First-principles data

Calculations on SrPd2Ga2 [P4/nmm] with r2SCAN yield a K0 of 87 GPa.

With r2SCAN, we obtain for Cd5In2Te8 [#119] an elastic shear modulus of 14 GPa and a Young's modulus of 37 GPa.

With r2SCAN, we obtain for cubic europium(II) fluoride (remark: without scattering by electrons or spins) a r2SCAN phonon thermal conductivity in the a direction at 300 K from Boltzmann transport theory of 6.11 W/mK, a b-axis lattice thermal conductivity at 300 K from the Boltzmann transport equation with r2SCAN of 6.11 W/mK, a κL,c(300 K) from DFT (r2SCAN) + phonon BTE of 6.11 W/mK, an average lattice thermal conductivity κL at 300 K without isotope scattering (Boltzmann transport equation, r2SCAN) of 6.11 W/mK and a r2SCAN-BTE phonon thermal conductivity at 300 K, maximised over all directions of 6.11 W/mK.

Calculations on ordered YMg0.75Zn0.25 [#123] with r2SCAN yield a calculated density of 3.88 g/cm3, an energy above the lowest-energy combination of other phases of 5 meV/atom, a cohesive energy of the solid of 3.06 eV/atom and a total density of states (TDOS) at EF of 0.83 per eV per atom.

Calculations on ordered Cd0.2Zn0.8O [#36] with r²SCAN, of the electrons alone, at long wavelengths yield a birefringence of 0.011 and a real part of the refractive index of 2.197.

With strained cells' levels (r²SCAN, without spin-orbit coupling), we obtain for KAlSb4 [Pnma] (temperature: 600, bands: hse06, carriers: electrons, doping: 19) an electron deformation potential of 3.9 eV.

Calculations on the (10-11) surface of HfN2Zn [#156] with r2SCAN (remark: may be polar) yield a surface energy σ of 1.71 J m-2.

With r²SCAN+U with the gap of HSE06, with independent particles, we obtain for Mg2O3V [#164] an optical constant k of the film at 248 nm of 0.37 and a film refractive index at 248 nm of 2.24.